{"formula": "SnMoS2Se2", "sg": "P3m1", "case": "Se_Sn (q = 0) defect (next to 6 Se), 36-atom cell", "xc": "optB88-vdW", "DOS within ~0.4 eV of EF [states/eV per atom]": 0.204}
{"formula": "TiTaSi4", "sg": "Amm2", "case": "V_Ti (q = 0) defect, 30-atom cell", "xc": "PBEsol", "DOS within ~0.4 eV of EF [states/eV per atom]": 0.323}
{"formula": "PtPd2NiGe4", "sg": "Pm", "xc": "LDA", "DOS within ~0.4 eV of EF [states/eV per atom]": 0.328}
{"formula": "GeSi2C2Sn", "sg": "P3m1", "case": "neutral C-on-Ge antisite, 24-atom cell", "xc": "PBEsol", "DOS within ~0.4 eV of EF [states/eV per atom]": 0.133}
{"formula": "SnReS4", "sg": "P-6m2", "xc": "optB88-vdW", "DOS within ~0.4 eV of EF [states/eV per atom]": 0.345}
{"formula": "Au", "sg": "Fm-3m", "xc": "PBE", "DOS within ~0.4 eV of EF [states/eV per atom]": 0.326, "Drude plasma energy ħω_p averaged over directions [eV]": 8.691, "direction-averaged ρλ [10⁻¹⁶ Ω m²]": 8.764, "measured": "plasma energy 8.6 eV (Drude fit to optical data)"}
{"formula": "PtSSe", "sg": "P3m1", "case": "neutral Pt vacancy (site 3 of 4), 36-atom cell", "xc": "GFN1-xTB (tight binding)", "DOS within ~0.4 eV of EF [states/eV per atom]": 0.380}
{"formula": "CuInAl", "sg": "Amm2", "xc": "PBE", "DOS within ~0.4 eV of EF [states/eV per atom]": 0.346}
{"formula": "C49 TiSi2", "case": "W_Ti defect, 25% W", "xc": "r2SCAN", "DOS within ~0.4 eV of EF [states/eV per atom]": 0.367}
{"formula": "Ni3Cd2Sn2", "sg": "C2/m", "xc": "LDA", "DOS within ~0.4 eV of EF [states/eV per atom]": 0.599}
{"formula": "CoCuSi4", "sg": "R-3m", "case": "V_Cu (q = 0) defect, 24-atom cell", "xc": "LDA", "DOS within ~0.4 eV of EF [states/eV per atom]": 0.322}
{"formula": "Co4Pt3Pd", "sg": "Pmmm", "case": "Al_Pt defect (site 3 of 3), 16.7% Al", "xc": "LDA", "DOS within ~0.4 eV of EF [states/eV per atom]": 1.303, "spin polarization near EF [%]": -50.17, "net spin magnetic moment per cell [Bohr magnetons]": 14.72, "maximum site-projected spin moment [Bohr magnetons]": 1.609}
{"formula": "Ti4S2Se3Te3", "sg": "P3m1", "xc": "PBE+D3(BJ)", "DOS within ~0.4 eV of EF [states/eV per atom]": 0.643}
{"formula": "SnGeSi", "sg": "P3m1", "case": "Sb_Sn defect (next to 4 Si), 1 in 8", "xc": "LDA", "DOS within ~0.4 eV of EF [states/eV per atom]": 0.203}
{"formula": "ordered Ta0.25Nb0.75C", "sg": "C2/m", "xc": "PBEsol", "DOS within ~0.4 eV of EF [states/eV per atom]": 0.351}
{"formula": "ZrMoSe2Te2", "sg": "Pm", "case": "Se_Te (q = 0) defect (3-fold site), 24-atom cell", "xc": "rSCAN", "DOS within ~0.4 eV of EF [states/eV per atom]": 0.464}